Within r²SCAN, the (110) surface of monoclinic LiYO2 (P21/c) is found to have a surface energy of 0.97 J/m2.
Within r2SCAN+rVV10, Bi1 Pd1 (10$\bar{1}$2) (P6$_{3}$/mmc, #194) is found to have a surface energy of 0.98 J/m2.
Ge5 Te6 (01$\bar{1}$8) (R$\bar{3}$m, #166) was studied in r²SCAN (remark: perhaps lowered by a distortion), where its surface energy equals 0.17 J/m2.
The (10-14) surface of Li3Ag3Sn (R3m) was studied in r2SCAN+rVV10, where its surface energy equals 0.90 J/m2.
Within r²SCAN, the (10-17) surface of AuSn2P (R-3m) is found to have a surface energy of 0.60 J/m2.
β-elemental tin (301) was studied in r²SCAN (remark: perhaps lowered by a distortion), where its surface energy equals 0.49 J/m2. When Sn (I41/amd) is measured, the mean surface energy is 0.673 J/m² (at melting point, in vacuum, zero creep).
As1 Cu1 Se1 (100) (Pbcn, #60) was studied in r²SCAN, where its surface energy equals 0.35 J/m2.
Within r²SCAN, the (041) surface of YHgCd2 (Cmcm) is found to have a surface energy of 0.85 J/m2.
Al2 Ge1 Mg1 N4 (100) (Pmn2$_{1}$, #31) was studied in r²SCAN, where its surface energy equals 2.20 J/m2.
Al1 Hf1 Zn1 (101) (Imma, #74) was studied in r²SCAN, where its surface energy equals 1.89 J/m2.
C3 Cr2 V2 (131) (Cmcm, #63) was studied in r²SCAN, where its surface energy equals 2.21 J/m2.
orthorhombic distrontium silicide (100) (Pnma, #62) was studied in r²SCAN, where its surface energy equals 0.63 J/m2.
Cd8 Hg3 Te12 W1 (101) (P1, #1) was studied in r2SCAN+rVV10 (remark: perhaps lowered by a distortion), where its surface energy equals 0.34 J/m2.
double perovskite Sr$_{2}$CaUO$_{6}$ (001) was studied in r²SCAN, where its surface energy equals 1.03 J/m2.
The (10-11) surface of ZrBi (P63/mmc) was studied in r²SCAN, where its surface energy equals 0.80 J/m2.
Within r2SCAN+U+rVV10, Bi3 La1 Ni4 O12 (001) (P1, #1) (remark: may be polar) is found to have a surface energy of 1.18 J/m2.
Within GGA-PBEsol, tetragonal tantalum metal (101) (P4$_{2}$/mnm, #136) is found to have a surface energy of 2.75 J/m2. Experiment gives Ta (Im-3m) a mean surface energy of 2.5 J/m² (solid-vapor, at the melting point).
Ge1 Na2 Se3 (021) (P2$_{1}$/c, #14) was studied in r2SCAN+rVV10 (remark: perhaps lowered by a distortion), where its surface energy equals 0.39 J/m2.
Within r²SCAN, the (10-10) surface of Zr4SiC2 (P63/mmc) is found to have a surface energy of 1.95 J/m2.
Ag3 Bi1 Te4 (001) (C2/m, #12) was studied in r2SCAN+rVV10, where its surface energy equals 0.49 J/m2.
Cu2 S2 Si1 Te2 Zn1 (11$\bar{1}$) (C2, #5) was studied in r²SCAN, where its surface energy equals 0.32 J/m2.
Within r²SCAN, the (110) surface of Li4Fe3Cr3Sb2O16 (Cm) is found to have a surface energy of 0.95 J/m2.
Within r²SCAN, the (113) surface of Sc4NiCuSi6 (Fmm2) (no spin) is found to have a surface energy of 1.43 J/m2.
Within r²SCAN, Mo1 Nb1 Ni6 (001) (Pmm2, #25) (spin polarization neglected) is found to have a surface energy of 2.40 J/m2.
The (30-2) surface of SrPt2As2 (P21/c) was studied in r2SCAN+rVV10, where its surface energy equals 0.90 J/m2.
Within r²SCAN, Ca1 O4 Ru1 (111) (Pbcn, #60) is found to have a surface energy of 0.47 J/m2.
Within r²SCAN, Cd1 Pd1 Sb1 (110) (F$\bar{4}$3m, #216) is found to have a surface energy of 0.79 J/m2.
Within LDA, the (131) surface of Zr3GaO (Cmcm) is found to have a surface energy of 1.98 J/m2.
Within r²SCAN, the (221) surface of Sc2MgGe2 (P4/mbm) is found to have a surface energy of 1.33 J/m2.
Within r2SCAN+rVV10, the (021) surface of Na2PtSe2 (Cmc21) is found to have a surface energy of 0.51 J/m2.
Within r²SCAN, Nb5 Ta2 Ti4 (01$\bar{4}$) (P$\bar{1}$, #2) is found to have a surface energy of 2.09 J/m2.
silver(I) molybdate (310) (Fd$\bar{3}$m, #227) was studied in r2SCAN+U+rVV10, where its surface energy equals 0.66 J/m2.